crystal & symmetry & case & theory & remark & result \\
\hline
MgZnO2 & P3m1, no. 156 & holes & HSE06 with spin–orbit coupling & - & S (300 K, doping 1e+18 cm⁻³) 682 μV K⁻¹; S (300 K, doping 1e+19 cm⁻³) 484 μV K⁻¹; S (300 K, doping 1e+20 cm⁻³) 290 μV K⁻¹; S (300 K, doping 1e+21 cm⁻³) 113 μV K⁻¹ \\
K2Cd2O3 & P21/c, no. 14 & holes & HSE06 with spin–orbit coupling & - & S (300 K, doping 1e+18 cm⁻³) 553 μV K⁻¹; S (300 K, doping 1e+19 cm⁻³) 359 μV K⁻¹; S (300 K, doping 1e+20 cm⁻³) 197 μV K⁻¹; S (300 K, doping 1e+21 cm⁻³) 88 μV K⁻¹ \\
TaO2F & Imma, no. 74 & electrons & HSE06 with spin–orbit coupling & - & S (300 K, doping 1e+18 cm⁻³) -468 μV K⁻¹; S (300 K, doping 1e+19 cm⁻³) -279 μV K⁻¹; S (300 K, doping 1e+20 cm⁻³) -142 μV K⁻¹; S (300 K, doping 1e+21 cm⁻³) -67 μV K⁻¹ \\
Ba3MgSb2O9 & P63/mmc, no. 194 & holes & r2SCAN with spin–orbit coupling & - & S (300 K, doping 1e+18 cm⁻³) 601 μV K⁻¹; S (300 K, doping 1e+19 cm⁻³) 406 μV K⁻¹; S (300 K, doping 1e+20 cm⁻³) 230 μV K⁻¹; S (300 K, doping 1e+21 cm⁻³) 124 μV K⁻¹ \\
Mg2Nb2O7 & C2/m & holes & r2SCAN with spin–orbit coupling & - & S (300 K, doping 1e+18 cm⁻³) 583 μV K⁻¹; S (300 K, doping 1e+19 cm⁻³) 386 μV K⁻¹; S (300 K, doping 1e+20 cm⁻³) 200 μV K⁻¹; S (300 K, doping 1e+21 cm⁻³) 86 μV K⁻¹ \\
Hf2RuPdSb2 & I-42d & electrons & r2SCAN with spin–orbit coupling & The undoped crystal's own electrons and holes change the coefficient by 10 μV/K or more up to 10¹⁹ per cm³ at 900 K, and the second set's often at heavier doping and lower temperature too. Those values hang on the gap, and on giving electrons and holes the same relaxation time. HSE06 gives these bands a gap of 1.12 eV & S (300 K, doping 1e+18 cm⁻³) -522 μV K⁻¹; S (300 K, doping 1e+19 cm⁻³) -326 μV K⁻¹; S (300 K, doping 1e+20 cm⁻³) -147 μV K⁻¹; S (300 K, doping 1e+21 cm⁻³) -42 μV K⁻¹ \\
W3Te2Se4 & P-6m2 & electrons & r2SCAN with spin–orbit coupling & The undoped crystal's own electrons and holes change the coefficient by 10 μV/K or more up to 10¹⁸ per cm³ at 600 K and up to 10¹⁹ at 900 K, and the second set's often at heavier doping and lower temperature too. Those values hang on the gap, and on giving electrons and holes the same relaxation time. r2SCAN usually makes a gap too narrow. HSE06 gives these bands a gap of 0.77 eV & S (300 K, doping 1e+18 cm⁻³) -527 μV K⁻¹; S (300 K, doping 1e+19 cm⁻³) -330 μV K⁻¹; S (300 K, doping 1e+20 cm⁻³) -140 μV K⁻¹; S (300 K, doping 1e+21 cm⁻³) -47 μV K⁻¹ \\
Zr3Ni4Bi2Sb2 & I-42m, no. 121 & holes & HSE06 with spin–orbit coupling & - & S (300 K, doping 1e+18 cm⁻³) 530 μV K⁻¹; S (300 K, doping 1e+19 cm⁻³) 332 μV K⁻¹; S (300 K, doping 1e+20 cm⁻³) 140 μV K⁻¹; S (300 K, doping 1e+21 cm⁻³) 42 μV K⁻¹ \\
Cs3BP2 & C2/c, no. 15 & holes & r2SCAN with spin–orbit coupling & - & S (300 K, doping 1e+18 cm⁻³) 730 μV K⁻¹; S (300 K, doping 1e+19 cm⁻³) 531 μV K⁻¹; S (300 K, doping 1e+20 cm⁻³) 333 μV K⁻¹; S (300 K, doping 1e+21 cm⁻³) 138 μV K⁻¹ \\
Ta2W2O11 & R-3m, no. 166 & holes & r2SCAN with spin–orbit coupling & - & S (300 K, doping 1e+18 cm⁻³) 797 μV K⁻¹; S (300 K, doping 1e+19 cm⁻³) 598 μV K⁻¹; S (300 K, doping 1e+20 cm⁻³) 400 μV K⁻¹; S (300 K, doping 1e+21 cm⁻³) 201 μV K⁻¹ \\
Bi2OSe2 & P4/nmm & electrons & r2SCAN with spin–orbit coupling & The undoped crystal's own electrons and holes change the coefficient by 10 μV/K or more up to 10¹⁹ per cm³ at 600 K and up to 10¹⁹ at 900 K, and the second set's often at heavier doping and lower temperature too. Those values hang on the gap, and on giving electrons and holes the same relaxation time. r2SCAN usually makes a gap too narrow. HSE06 gives these bands a gap of 0.48 eV & S (300 K, doping 1e+18 cm⁻³) -442 μV K⁻¹; S (300 K, doping 1e+19 cm⁻³) -245 μV K⁻¹; S (300 K, doping 1e+20 cm⁻³) -72 μV K⁻¹; S (300 K, doping 1e+21 cm⁻³) -26 μV K⁻¹ \\
Ba4Bi3SbO12 & C2/m, no. 12 & holes & HSE06 with spin–orbit coupling & - & S (300 K, doping 1e+18 cm⁻³) 600 μV K⁻¹; S (300 K, doping 1e+19 cm⁻³) 402 μV K⁻¹; S (300 K, doping 1e+20 cm⁻³) 212 μV K⁻¹; S (300 K, doping 1e+21 cm⁻³) 64 μV K⁻¹ \\
pyroxene-type BiGaO3 & - & electrons & r2SCAN with spin–orbit coupling & - & S (300 K, doping 1e+18 cm⁻³) -371 μV K⁻¹; S (300 K, doping 1e+19 cm⁻³) -184 μV K⁻¹; S (300 K, doping 1e+20 cm⁻³) -55 μV K⁻¹ \\
C5H5Cs & Pnma, no. 62 & electrons & HSE06 with spin–orbit coupling & - & S (300 K, doping 1e+18 cm⁻³) -598 μV K⁻¹; S (300 K, doping 1e+19 cm⁻³) -401 μV K⁻¹; S (300 K, doping 1e+20 cm⁻³) -209 μV K⁻¹; S (300 K, doping 1e+21 cm⁻³) -67 μV K⁻¹ \\
Ca3MgO4 & Pmmm, no. 47 & electrons & r2SCAN with spin–orbit coupling & - & S (300 K, doping 1e+18 cm⁻³) -458 μV K⁻¹; S (300 K, doping 1e+19 cm⁻³) -267 μV K⁻¹; S (300 K, doping 1e+20 cm⁻³) -120 μV K⁻¹; S (300 K, doping 1e+21 cm⁻³) -42 μV K⁻¹ \\
Ag3PO4 & C2/c, no. 15 & electrons & r2SCAN with spin–orbit coupling & The undoped crystal's own electrons and holes change the coefficient by 10 μV/K or more up to 10¹⁸ per cm³ at 900 K, and the second set's often at heavier doping and lower temperature too. Those values hang on the gap, and on giving electrons and holes the same relaxation time. r2SCAN usually makes a gap too narrow. HSE06 gives these bands a gap of 1.76 eV & S (300 K, doping 1e+18 cm⁻³) -431 μV K⁻¹; S (300 K, doping 1e+19 cm⁻³) -238 μV K⁻¹; S (300 K, doping 1e+20 cm⁻³) -82 μV K⁻¹ \\
BiGa2S4 & P4/nnc, no. 126 & electrons & r2SCAN with spin–orbit coupling & - & S (300 K, doping 1e+18 cm⁻³) -668 μV K⁻¹; S (300 K, doping 1e+19 cm⁻³) -469 μV K⁻¹; S (300 K, doping 1e+20 cm⁻³) -269 μV K⁻¹; S (300 K, doping 1e+21 cm⁻³) -62 μV K⁻¹ \\
Ba2Sc2O5 & P4/mmm, no. 123 & electrons & r2SCAN with spin–orbit coupling & - & S (300 K, doping 1e+18 cm⁻³) -454 μV K⁻¹; S (300 K, doping 1e+19 cm⁻³) -260 μV K⁻¹; S (300 K, doping 1e+20 cm⁻³) -97 μV K⁻¹; S (300 K, doping 1e+21 cm⁻³) -23 μV K⁻¹ \\
La2SnO5 & Pbam, no. 55 & holes & HSE06 with spin–orbit coupling & - & S (300 K, doping 1e+18 cm⁻³) 645 μV K⁻¹; S (300 K, doping 1e+19 cm⁻³) 447 μV K⁻¹; S (300 K, doping 1e+20 cm⁻³) 253 μV K⁻¹; S (300 K, doping 1e+21 cm⁻³) 90 μV K⁻¹ \\
LaInOSe2 & P4/nmm, no. 129 & electrons & HSE06 with spin–orbit coupling & - & S (300 K, doping 1e+18 cm⁻³) -513 μV K⁻¹; S (300 K, doping 1e+19 cm⁻³) -315 μV K⁻¹; S (300 K, doping 1e+20 cm⁻³) -125 μV K⁻¹; S (300 K, doping 1e+21 cm⁻³) -58 μV K⁻¹ \\
MgZn2P2 & P-3m1, no. 164 & electrons & HSE06 with spin–orbit coupling & - & S (300 K, doping 1e+18 cm⁻³) -466 μV K⁻¹; S (300 K, doping 1e+19 cm⁻³) -271 μV K⁻¹; S (300 K, doping 1e+20 cm⁻³) -106 μV K⁻¹; S (300 K, doping 1e+21 cm⁻³) -40 μV K⁻¹ \\
Cu9SbAs2S12 & I-42m & electrons & r2SCAN with spin–orbit coupling & The undoped crystal's own electrons and holes change the coefficient by 10 μV/K or more up to 10²⁰ per cm³ at 300 K, up to 10²⁰ at 600 K and up to 10²¹ at 900 K, and the second set's often at heavier doping and lower temperature too. Those values, of which some even have their sign reversed, hang on the overlap, and on giving electrons and holes the same relaxation time. r2SCAN can close a real gap. HSE06 gives these bands a gap of 0.62 eV & S (300 K, doping 1e+18 cm⁻³) 34 μV K⁻¹; S (300 K, doping 1e+19 cm⁻³) 27 μV K⁻¹; S (300 K, doping 1e+20 cm⁻³) -41 μV K⁻¹; S (300 K, doping 1e+21 cm⁻³) -33 μV K⁻¹ \\
CaAuBi & F-43m & electrons & HSE06 with spin–orbit coupling & - & S (300 K, doping 1e+18 cm⁻³) -41 μV K⁻¹; S (300 K, doping 1e+19 cm⁻³) -41 μV K⁻¹; S (300 K, doping 1e+20 cm⁻³) -38 μV K⁻¹; S (300 K, doping 1e+21 cm⁻³) -17 μV K⁻¹ \\
Sr2BiInO6 & P21/c, no. 14 & holes & r2SCAN with spin–orbit coupling & - & S (300 K, doping 1e+18 cm⁻³) 696 μV K⁻¹; S (300 K, doping 1e+19 cm⁻³) 498 μV K⁻¹; S (300 K, doping 1e+20 cm⁻³) 304 μV K⁻¹; S (300 K, doping 1e+21 cm⁻³) 140 μV K⁻¹ \\